DFT results

* fergusonite LuNbO4 [C2/c], (010) surface: DFT (r2SCAN) IP 7.9 eV
* AlOF(001) surface [Pmmn]: DFT (r2SCAN) IP 8.2 eV
* Zn3TeSe2 [Cc], (010) surface: DFT (r2SCAN) IP 5.7 eV
* Mg$_{2}$ZnO$_{3}$(130) surface [Immm]: DFT (r2SCAN) IP 5.0 eV
* NiGeTeO6 [P312], (0001) surface: r²SCAN+U IP 7.2 eV
* Ra$_{3}$Lu$_{4}$O$_{9}$(01-12) surface [R-3m]: DFT (r2SCAN) IP 3.9 eV
* pyrochlore In$_{2}$Ge$_{2}$O$_{7}$(110) surface: DFT (r2SCAN) IP 6.8 eV
* stannite-type Cu$_{2}$CdGeTe$_{4}$(001) surface: r²SCAN+rVV10 IP 4.8 eV
* TiSi2O6 [C2/c], (110) surface: DFT (r2SCAN) IP 7.8 eV
* RaCu2O2 [I41/amd], (100) surface: DFT (r2SCAN) IP 3.2 eV
* BaZnOS(010) surface [Cmcm]: DFT (r2SCAN) IP 5.8 eV